First-principles data

| Crystal | Space group | Functional | Remark | Result |
|---|---|---|---|---|
| Ca2MgCu2 | C2/c | r²SCAN+rVV10 | - | elongation of the equilibrium crystal shape 1.01; flatness of the Wulff construction 1.03; fraction of the Wulff shape covered by the predominant {hkl} family 15 %; average surface energy of the equilibrium crystal shape 0.879 J/m^2; energy of formation for a particle 5 nanometres in size 0.076 eV atom⁻¹; sphericity of the equilibrium crystal shape 0.96 |
| rhombohedral chromium(III) selenide | R3̄ | r2SCAN meta-GGA | - | elongation of the equilibrium crystal shape 1; flatness of the Wulff construction 1.29; average surface energy of the equilibrium crystal shape 0.67 J/m^2; energy of formation for a particle 5 nanometres in size -0.721 eV atom⁻¹; sphericity of the equilibrium crystal shape 0.91 |
| Nb₂CoGa₃ | P6₃/mmc | r2SCAN meta-GGA | - | elongation of the equilibrium crystal shape 1.25; flatness of the Wulff construction 1; fraction of the Wulff shape covered by the predominant {hkl} family 33 %; average surface energy of the equilibrium crystal shape 1.94 J/m^2; energy of formation for a particle 5 nanometres in size -0.166 eV atom⁻¹; sphericity of the equilibrium crystal shape 0.97 |
| epsilon-Fe2N-type ditungsten carbide | - | r2SCAN meta-GGA | - | elongation of the equilibrium crystal shape 1.06; flatness of the Wulff construction 1; fraction of the Wulff shape covered by the predominant {hkl} family 56 %; average surface energy of the equilibrium crystal shape 2.72 J/m^2; energy of formation for a particle 5 nanometres in size 0.283 eV atom⁻¹; sphericity of the equilibrium crystal shape 0.93 |
| AgTe₃ | Im3̄m | r²SCAN+rVV10 | - | elongation of the equilibrium crystal shape 1; flatness of the Wulff construction 1; average surface energy of the equilibrium crystal shape 0.397 J/m^2; energy of formation for a particle 5 nanometres in size 0.066 eV atom⁻¹; sphericity of the equilibrium crystal shape 0.97 |
| Mg₂VO₄ | I4₁/amd | r2SCAN meta-GGA | with most of the surface rearranged | elongation of the equilibrium crystal shape 1.05; flatness of the Wulff construction 1; fraction of the Wulff shape covered by the predominant {hkl} family 68 %; average surface energy of the equilibrium crystal shape 1.02 J/m^2; energy of formation for a particle 5 nanometres in size -2.718 eV atom⁻¹; proportion of the equilibrium crystal habit covered by {001} faces 32.3 % |
| CaAlTaO5 | C2/c | r2SCAN meta-GGA | - | elongation of the equilibrium crystal shape 1.11; flatness of the Wulff construction 1.14; fraction of the Wulff shape covered by the predominant {hkl} family 39 %; average surface energy of the equilibrium crystal shape 1.218 J/m^2; energy of formation for a particle 5 nanometres in size -3.192 eV atom⁻¹; sphericity of the equilibrium crystal shape 0.91 |
| PmAgGa3 | I-4m2 | r²SCAN+rVV10 | - | elongation of the equilibrium crystal shape 1; flatness of the Wulff construction 1.06; fraction of the Wulff shape covered by the predominant {hkl} family 39 %; average surface energy of the equilibrium crystal shape 1.29 J/m^2; energy of formation for a particle 5 nanometres in size -0.353 eV atom⁻¹; sphericity of the equilibrium crystal shape 0.95 |
| FeNi₇ | Fm3̄m | r2SCAN meta-GGA | - | elongation of the equilibrium crystal shape 1; flatness of the Wulff construction 1; average surface energy of the equilibrium crystal shape 2.313 J/m^2; energy of formation for a particle 5 nanometres in size 0.147 eV atom⁻¹; sphericity of the equilibrium crystal shape 0.94 |
| Pd₂S₃ | Cmcm | r²SCAN+rVV10 | - | elongation of the equilibrium crystal shape 1.35; flatness of the Wulff construction 4.768; fraction of the Wulff shape covered by the predominant {hkl} family 68 %; average surface energy of the equilibrium crystal shape 0.39 J/m^2; energy of formation for a particle 5 nanometres in size -0.223 eV atom⁻¹; sphericity of the equilibrium crystal shape 0.60 |
| Zr₄O | R3̄ | r2SCAN meta-GGA | - | elongation of the equilibrium crystal shape 1.03; flatness of the Wulff construction 1; fraction of the Wulff shape covered by the predominant {hkl} family 32.5 %; average surface energy of the equilibrium crystal shape 1.85 J/m^2; energy of formation for a particle 5 nanometres in size -0.941 eV atom⁻¹; sphericity of the equilibrium crystal shape 0.95 |
| Pr₄RuAg | F4̄3m | r²SCAN+rVV10 | - | elongation of the equilibrium crystal shape 1; flatness of the Wulff construction 1; average surface energy of the equilibrium crystal shape 1.09 J/m^2; energy of formation for a particle 5 nanometres in size 0.046 eV atom⁻¹; sphericity of the equilibrium crystal shape 0.98; proportion of the equilibrium crystal habit covered by {100} faces 8.7 % |
| CaPb2 | C2/m | r²SCAN+rVV10 | - | elongation of the equilibrium crystal shape 1.15; flatness of the Wulff construction 1.056; fraction of the Wulff shape covered by the predominant {hkl} family 27 %; average surface energy of the equilibrium crystal shape 0.60 J/m^2; energy of formation for a particle 5 nanometres in size -0.307 eV atom⁻¹; sphericity of the equilibrium crystal shape 0.93 |
| Pd₂Si (palladium silicide) | P6̄2m | r2SCAN meta-GGA | - | elongation of the equilibrium crystal shape 1; flatness of the Wulff construction 1.031; fraction of the Wulff shape covered by the predominant {hkl} family 44 %; average surface energy of the equilibrium crystal shape 1.52 J/m^2; energy of formation for a particle 5 nanometres in size -0.517 eV atom⁻¹; sphericity of the equilibrium crystal shape 0.97 |
| In7AlSb8 | F-43m | r²SCAN+rVV10 | - | elongation of the equilibrium crystal shape 1; flatness of the Wulff construction 1; fraction of the Wulff shape covered by the predominant {hkl} family 84 %; average surface energy of the equilibrium crystal shape 0.587 J/m^2; energy of formation for a particle 5 nanometres in size -0.041 eV atom⁻¹; sphericity of the equilibrium crystal shape 0.94 |
| ThZr₃N | Pmn2₁ | r2SCAN meta-GGA | - | elongation of the equilibrium crystal shape 1.07; flatness of the Wulff construction 1.209; fraction of the Wulff shape covered by the predominant {hkl} family 26 %; average surface energy of the equilibrium crystal shape 1.54 J/m^2; energy of formation for a particle 5 nanometres in size -0.447 eV atom⁻¹; sphericity of the equilibrium crystal shape 0.94 |
| Zr₃Ge₂ | P4/mbm | r2SCAN meta-GGA | - | elongation of the equilibrium crystal shape 1; flatness of the Wulff construction 1.008; fraction of the Wulff shape covered by the predominant {hkl} family 45 %; average surface energy of the equilibrium crystal shape 1.85 J/m^2; energy of formation for a particle 5 nanometres in size -0.614 eV atom⁻¹; sphericity of the equilibrium crystal shape 0.96 |
| Zr₂AlN | P6₃/mmc | r2SCAN meta-GGA | - | elongation of the equilibrium crystal shape 1.34; flatness of the Wulff construction 1; fraction of the Wulff shape covered by the predominant {hkl} family 38 %; average surface energy of the equilibrium crystal shape 1.809 J/m^2; energy of formation for a particle 5 nanometres in size -0.966 eV atom⁻¹; sphericity of the equilibrium crystal shape 0.94 |
| Li₃MgPt₂ | Pmm2 | r²SCAN+rVV10 | - | elongation of the equilibrium crystal shape 1; flatness of the Wulff construction 1.396; fraction of the Wulff shape covered by the predominant {hkl} family 32 %; average surface energy of the equilibrium crystal shape 1.05 J/m^2; energy of formation for a particle 5 nanometres in size -0.415 eV atom⁻¹; sphericity of the equilibrium crystal shape 0.92 |
| KRh₂As₂ | I4/mmm | r2SCAN meta-GGA | - | elongation of the equilibrium crystal shape 1; flatness of the Wulff construction 2.45; fraction of the Wulff shape covered by the predominant {hkl} family 42.1 %; average surface energy of the equilibrium crystal shape 0.64 J/m^2; energy of formation for a particle 5 nanometres in size -0.592 eV atom⁻¹; sphericity of the equilibrium crystal shape 0.83 |
| ordered ScTe₀.₅Se₀.₅ | R3m | r2SCAN meta-GGA | - | elongation of the equilibrium crystal shape 1; flatness of the Wulff construction 1.06; fraction of the Wulff shape covered by the predominant {hkl} family 76 %; average surface energy of the equilibrium crystal shape 0.65 J/m^2; energy of formation for a particle 5 nanometres in size -1.441 eV atom⁻¹; sphericity of the equilibrium crystal shape 0.87 |
| Sc₆SiSe₅ | C2/m | r2SCAN meta-GGA | - | elongation of the equilibrium crystal shape 1; flatness of the Wulff construction 1.004; fraction of the Wulff shape covered by the predominant {hkl} family 66 %; average surface energy of the equilibrium crystal shape 0.63 J/m^2; energy of formation for a particle 5 nanometres in size -1.584 eV atom⁻¹; sphericity of the equilibrium crystal shape 0.81 |
| corundum-type Mg₄Nb₂O₉ | - | r2SCAN meta-GGA | - | elongation of the equilibrium crystal shape 1; flatness of the Wulff construction 1.128; fraction of the Wulff shape covered by the predominant {hkl} family 36 %; average surface energy of the equilibrium crystal shape 1.28 J/m^2; energy of formation for a particle 5 nanometres in size -2.891 eV atom⁻¹; sphericity of the equilibrium crystal shape 0.94 |
| La₂SnS₅ | Pbam | r²SCAN+rVV10 | - | elongation of the equilibrium crystal shape 1.11; flatness of the Wulff construction 1.271; fraction of the Wulff shape covered by the predominant {hkl} family 38 %; average surface energy of the equilibrium crystal shape 0.77 J/m^2; energy of formation for a particle 5 nanometres in size -1.684 eV atom⁻¹; sphericity of the equilibrium crystal shape 0.92 |